Simulation summary

DFT (r2SCAN) predicts that brittle cleavage along a (100) sheet of Cu solutes occupying Mo lattice sites in Mo (#229) (Γ_Cu = 2.52 nm⁻² (1 per 4 primitive 2D cells), cell charge q = 0, cleaved between atomic planes spaced by 1.58 Å) (remark: not checked against measurements; r2SCAN probably overstates the clean faces' magnetism) has a relaxed W_sep (total for the two surfaces) of 6.02 J/m².